Computed values

GaAlP₂ (space group P4̄m2, tetragonal), neutral phosphorus vacancy, supercell size: 32 atoms, reference: pure elements / MACE-MPA-0+D3(BJ) (machine-learned potential) / E_f 2.99 eV
IrNi₇Ge₂Si₆ (space group Pm, monoclinic) / PBE / cell length a 5.278 Å / lattice constant b 3.397 Å / cell parameter along the c axis 11.53 Å
Pb3SSeTe (space group P3m1) / PBE / cell length a 4.427 Å / cell parameter along the c axis 10.85 Å / density 7.758 g/cm³ / average distance from each atom to its closest neighbor 3.094 Å / smallest interatomic separation 3.037 Å
Sn₂Ge₂SeS₇, ultrathin sheet / PET-OMat-S (machine-learned potential) / E_form -0.27 eV per atom
MgCdS2 (space group P4/mmm), (110) surface, 15.9 Å film / SevenNet-l3i5 (machine-learned potential) / surface formation energy 0.25 J/m2
NbSi₇C₈ (space group P3m1, trigonal), gallium substitutional on silicon (site 6 of 7), doped with 14.3% gallium / SCAN / DOS within ~0.4 eV of EF 0.145 states/eV per atom
Cd₄Hg₄TeS₃Se₄ (space group R3m, rhombohedral) / Stillinger-Weber (force field) / B0 54 GPa
Cs₂PtH₆ (space group Fm3̄m, cubic) / PBEsol / mean atomic volume 19.2 Å3/atom
Y₃Hf₃CoHg₂ (space group Amm2, orthorhombic), neutral yttrium-on-mercury antisite defect, supercell of 27 atoms / r2SCAN / DOS within ~0.4 eV of EF 1.014 states/eV per atom
Mo₂S₃Se (space group P3m1, trigonal), neutral sulfur vacancy (site 2 of 3), supercell size: 24 atoms, reference: pure elements / PET-OMat-S (machine-learned potential) (remark: doubtful: it includes the strain energy of another functional's geometry) / E_f 2.78 eV
LuGaO₃ (space group R3c, rhombohedral) / PBE / mean atomic volume 11.7 Å3/atom
MgTiAgTl(110) surface (space group F4̄3m, cubic), 9.6-Å-thick slab / PBE / work function 4.09 eV
B3 ZnO(110) surface, 8.1-Å-thick slab / r2SCAN / conduction band minimum below the vacuum level 4.46 eV; vs observed: ZnO (P63mc): electron affinity 4.5 eV
ThCu₂Si₂(100) surface (space group I4/mmm, tetragonal), 4.1-Å-thick slab / r²SCAN+D3(BJ)-ATM / theoretical bandgap 0.00 eV
Ba₂CaB₂O₆(100) surface (space group C2/m, monoclinic), 8.4-Å-thick slab / PBEsol / conduction band minimum below the vacuum level 0.97 eV
CuAl₃ (space group P4/mmm, tetragonal), neutral aluminum-on-copper antisite defect, supercell of 32 atoms / PBE (remark: doubtful) / DOS within ~0.4 eV of EF 0.346 states/eV per atom
In₂BP₂As(100) surface (space group I4̄m2, tetragonal), 5.7-Å-thick slab / PBE / DOS within ~0.2 eV of EF 0.167 states/eV per atom
CoSe (space group P4/nmm, tetragonal), ultrathin sheet, 1 layer thick / LDA (remark: doubtful: the average over energy may be far from the value at the Fermi level itself, and can even change the other way) / DOS within ~0.2 eV of EF 1.141 states/eV per atom
NiAs-type CrSb(101̄0) surface, 13.9-Å-thick slab / PBEsol / DOS within ~0.2 eV of EF 0.514 states/eV per atom / spin polarization near EF 44.20 % / maximum spin magnetic moment on a single atom 3.193 μ_B
Mg₃ZnO₄ (space group Pm3̄m, cubic) / PBE+D3(BJ) (remark: doubtful: it includes the strain energy of another functional's geometry) / E_mix (ref. MgO and ZnO, both Fm3̄m) -3.162 meV atom⁻¹
cuprite (Cu₂O), (111)-oriented surface, 7.4-Å-thick slab / PBE / average distance from each atom to its closest neighbor 1.869 Å / slab thickness d between the centres of the outermost atoms 6.300 Å / smallest interatomic separation 1.850 Å
CdZn₅S₆ (space group P3m1, trigonal), neutral sulfur vacancy (site 1 of 6), supercell size: 36 atoms, reference: pure elements / PBE+D3 (remark: doubtful: it includes the strain energy of another functional's geometry) / E_f 3.77 eV
karrooite (MgTi₂O₅), neutral magnesium vacancy, supercell of 48 atoms / r2SCAN / net spin magnetisation per cell 1.993 μ_B / maximum spin magnetic moment on a single atom 0.193 μ_B
Hf₃MoN₂ (space group Amm2, orthorhombic) / PBE / cell length a 3.221 Å / lattice constant b 7.516 Å / cell parameter along the c axis 7.242 Å / density 12.49 g/cm³ / average distance from each atom to its closest neighbor 2.151 Å / average distance between Mo and its 3 nearest neighbours 2.145 Å